monoclinic MgHgS2 (Cm), (010) surface plane, 4.1 Å film by sX-LDA => electron affinity (EA) 3.97 eV
monoclinic Pb6S5Te (C2/m), (010) surface plane, 12.8 Å film by PBEsol => electron affinity (EA) 3.59 eV
tetragonal Ba2InO3Br (P4/nmm), (100) surface plane, 10.6 Å film by TASK => electron affinity (EA) 1.88 eV
TiSn2S6 (R-3), sheet, 1 layer by rev-vdW-DF2 => electron affinity (EA) 6.45 eV
tetragonal Al2MoO6 (P42/mnm), (001) surface plane, 8.6 Å film by r2SCAN => electron affinity (EA) 3.74 eV
trigonal UBi2O6 (P-3m1), (11-20) surface plane, 3.9 Å film by HSE06 => electron affinity (EA) 3.08 eV
WMoS2Se2 (C2/m), sheet, 3 layers by rev-vdW-DF2 (remark: doubtful) => electron affinity (EA) 3.78 eV
HBiSe2O6 (Cmc21), sheet, 1 layer by HSE06+D3(BJ) (remark: doubtful) => electron affinity (EA) 2.45 eV